DFT results

With rev-vdW-DF2, we obtain for Hf2In2N (R-3m, #166) a formation energy from the elements of -0.94 eV/atom.